Simulation summary

| Compound | Symmetry | System | Functional | Remark | Result |
|---|---|---|---|---|---|
| a-Si₃N₄ surface bearing 4.3 NH₂ groups and 4.3 NH groups per nm² | - | reaction NH2* + HCOOH → O2CH* + NH3, 1.16 nm² surface unit cell, gas-phase pressure of 10 Pa | transition-state theory on optB88-vdW//r2SCAN+rVV10 | r2SCAN+rVV10 missed its lab check on sticking probabilities; its edge-sharing tetrahedra may be unusually reactive; one patch of a glass that a learned potential made; the slab has a lower form | Arrhenius activation energy of the reaction from the adsorbed state (250 °C) 0.91 eV; log10 of the rate constant of the reaction from the adsorbed state in s⁻¹ (250 °C) 4.8; log10 of the reverse rate constant in s⁻¹ (250 °C) 5.3; log10 of the reaction probability per collision (250 °C) -3.6 |
| gas-phase reaction H2O + cyclo[OSiH2OSiH2] → HOSiH2OSiH2OH | - | second reactant: a molecular model of a siloxane ring of two Si; surface modeled: silica | ωB97M-V//ωB97X-D3(BJ) | not checked against measurements | activation enthalpy at 298 K (from separated reactants, singlet path) 42.5 kJ/mol |
| rearranged form of amorphous SiO2 with F | - | recoil ejection of O from the surface, oxygen at a depth of 0.80 Å from the slab's highest atom, attached through 2 O–Si bonds, recoiling perpendicularly outward, 0 K, 1.45 nm² cell | RPBE on r2SCAN geometries | not checked against measurements; a learned potential made the glass | frozen-atom removal energy (to take neutral O far away with every atom frozen) 8.69 eV |
| clean Mo(110) | - | MoO2Br2 adsorbed on a full inhibitor layer of (dimethylamino)trimethylsilane (bound by SiMe3(NMe2) → SiC5H14N* + ½ H2; 2.0 per nm²), less one molecule per cell,, 1.54 nm² surface unit cell | transition-state theory on optB88-vdW//r2SCAN+rVV10 | not checked against measurements; with estimated vibrations | Arrhenius activation energy of molecular desorption (400 °C) 5.23 eV; log10 of the rate constant of molecular desorption in s⁻¹ (250 °C) -32.3; log10 of the rate constant of molecular desorption in s⁻¹ (400 °C) -21.0; log10 of the rate constant of molecular desorption in s⁻¹ (550 °C) -13.9 |
| gaseous CuEt⁺ | - | doublet, cation of: ethylcopper | ωB97X-D3(BJ) | - | Hirshfeld charge on the Cu atom 0.74 e; Hirshfeld charge on the ethyl ligand 0.26 e; Hirshfeld spin population on the Cu atom 0.34; Hirshfeld spin population on the ethyl ligand 0.66 |
| cubic Cu (copper) | #225 | foreign W atom on the (111) crystal face, vicinal (332) face without reconstruction, 11.7 Å terraces separated by close-packed B ledges (triangular microfacets), one W solute per 7.6 Å of ledge, incorporated in place of an edge Cu atom | DFT (PBEsol) | converged only to about 0.04 eV | change in the work function from the clean surface's 0.05 eV |
| bare Ru(0001) | - | Hf(NO3)4 adsorbed on a full inhibitor layer of bis(dimethylamino)dimethylsilane (bound by SiMe2(NMe2)2 → SiC6H17N2* + ½ H2; 1.9 per nm²), 1.57 nm² cell, gas at 10 Pa | transition-state theory on r2SCAN+rVV10 | not checked against measurements; the inhibitors move aside, over an unknown barrier; with estimated vibrations | log10 of the equilibrium fractional coverage by the intact molecule, ignoring reactions (250 °C) 0.0 |
| the gas-phase dissociative ionization e⁻ + MoBr3 → MoBr2 + Br⁺ + 2 e⁻ | - | - | ωB97M-V//ωB97X-D3(BJ) | not checked against measurements | thermochemical threshold energy at 0 K 14.90 eV |
| atomic Al adsorbed on Al/Sc-terminated Al3Sc(111) precovered with 9.5 C per nm² | - | 1.16 nm² surface supercell | rev-vdW-DF2 | the surface itself rearranges; the layer rearranges into a lower form than its reference; may include a further rebuilding of the surface | work function change on adsorption 0.05 eV; highest harmonic wavenumber of the adsorbate 235 cm-1 |
| unsupported monoclinic θ-Al₂O₃(100) film (C2/m, 6 cation layers) | - | indices based on a 11.8 × 2.9 × 5.6 Å unit cell, bare surfaces | r2SCAN+rVV10 | the same calculation in HSE06 missed its lab check; the k-mesh can miss a band edge | ionisation energy (from the bulk band edge, mean of both faces) 7.03 eV |
| reaction TiCp(NH)Cl2* → TiCpCl2* + NH* on N/Ti-terminated TiN(100) | - | - | rev-vdW-DF2 | this method puts whole depositions too far uphill | reaction energy (each species adsorbed separately) 0.63 eV |
| gas-phase reaction GaEt3(NHMe2) → GaEt3 + HNMe2 | - | - | a collision-limit estimate on r2SCAN-D4//PBE0-D3(BJ) | not checked against measurements | log10 of an upper bound on the high-pressure rate constant in s⁻¹ (200 °C) 9.4; log10 of an upper bound on the high-pressure rate constant in s⁻¹ (300 °C) 11.0; log10 of an upper bound on the high-pressure rate constant in s⁻¹ (400 °C) 12.1 |
| 4H-silicon carbide | #186 | nearest-neighbor Mg_Si–Hᵢ pair, 4H polytype, charge +1, spin 1, on the quasi-cubic site of Si, about Cs symmetry, nucleus: C with 3 Si at 1.85 to 1.86 Å and 1 Mg at 2.16 Å, 3.39 Å from the atom with the most spin | DD-PBE0 on HSE06 geometries | - | isotropic ¹³C hyperfine coupling a 16.0 MHz; axial ¹³C hyperfine coupling b (A∥ = a + 2b) 15.7 MHz; net spin on the atom (in its Voronoi cell) 0.335 electrons |
| cubic boron nitride | - | Clᵢ center | HSE06 hybrid DFT | a lower state may be missing; a further charge may be stable; this method missed its lab check | lowest stable charge -1 e |
| monoclinic HfO2 | P21/c | Ti on Hf's site, neutral | HSE06 hybrid DFT | - | on-site force constant of Ti (softest direction) 17.7 eV/Å²; on-site force constant of Ti (intermediate direction) 19.3 eV/Å²; on-site force constant of Ti (stiffest direction) 21.3 eV/Å² |
| vacant O site in amorphous In–Ga–Zn oxide (In:Ga:Zn = 10:1:1) | - | - | HSE06 + transition-state theory with r2SCAN prefactors | a learned potential made the glass; not checked against measurements | standard deviation over samples of the activation energy of the defect's diffusivity (charge +2, 100 to 400 °C) 0.11 eV |
| C₂H₄(ads) on freestanding ML-MoS₂ | - | adsorbed as the whole molecule, 0.72 per square nanometre | HSE06-D3//r2SCAN+rVV10 | not checked against measurements | adsorption energy (negative if bound) -0.28 eV |
| wurtzite GaN with Y on 41.7% of the cation sites | - | stress-free, one quasi-random Ga28Y20N48 cell | DFT-LDA | not checked against measurements | electromechanical coupling kt² 15.3 % |
| the reaction NiI2* → NiI* + I* on Ni/Si-terminated NiSi(111) | - | - | harmonic transition-state theory on r2SCAN+rVV10//rev-vdW-DF2 | the same calculation in rev-vdW-DF2 missed its lab check on barriers | log10 of the forward rate constant in s⁻¹ (200 °C) 11.1; log10 of the forward rate constant in s⁻¹ (300 °C) 11.3; log10 of the forward rate constant in s⁻¹ (400 °C) 11.5; log10 of the backward rate constant in s⁻¹ (300 °C, per site at unit coverages) 5.3 |
| gaseous ScCp2I | - | - | PBE0-D3(BJ) | - | shortest Sc-C distance (centre to ligand) 2.440 Å; longest Sc-C distance (centre to ligand) 2.466 Å; Sc-I distance (centre to ligand) 2.769 Å; intrinsic atomic orbital charge on the central Sc 1.22 e; Bader charge on the central Sc 1.80 e |
| HfZrO4 | Cmmm | interstitial Ti | DD-RSH-CAM | a lower state may be missing; less sure for a partly filled d or f shell; the carriers may be the host's own; a charge may not be stable; this method missed its lab check | transition level above valence band (-1/-2) 5.98 eV; transition level below conduction band (-1/-2) 0.47 eV |
| regular Al-O bond near the interface of Al2O3 on Al0.25Ga0.75N(0001) | - | 1.6 Å into the amorphous Al2O3 from interface 1, the Ga face, (0001), of Al0.25Ga0.75N against Al2O3, total charge 0, reaction: among the atoms of Al-O + HF, a step that breaks O-Al, Al-F, O-H and Al-F and forms O-H, O-Al, Al-F and Al-F | r2SCAN meta-GGA | one path at one site in one model; a more direct path may be much lower; not checked against measurements | energy of the transition state relative to the neutral site alone and HF in the gas 1.40 eV |
| amorphous organosilicate dielectric (SiCOH) averaging 0.67 methyl groups per silicon atom (simulated as Si₂₇C₁₈O₄₅H₅₄) | - | reaction Si-CH3 + H2 → Si-H + CH4 of one molecule with one Si-CH3 bond, transition structure for one typical scissile bond (originally 1.83 Å), attack at Si bearing 3 O and 1 C, leaving-group C attached to 3 H and 1 Si at 109°, 110° and 113° to the intact bond | r2SCAN+rVV10 | the glass is a bond-switching model; other bonds change too | imaginary wavenumber with the rest of the glass held still 1293 cm-1; distance from the attacked Si to the leaving C 2.14 Å; distance from the attacked Si to the molecule's attacking H 1.67 Å; distance from the molecule's attacking H to the transferred H 1.13 Å; distance from the leaving C to the transferred H 1.36 Å |
| surface site with coordination number 5 on α-AlF₃(011̄2) | - | reaction Al* + 3 F* + 2 Zn(C2H5)2(g) → Al vacancy + AlF(C2H5)2(g) + 2 ZnF(C2H5)(g) at a top Al atom (originally bonded to 5 F), surface unit cell of 1.92 nm² | rev-vdW-DF2//r2SCAN+rVV10 | r2SCAN+rVV10 missed its lab check on which materials etch | overall reaction energy per atom removed 6.04 eV |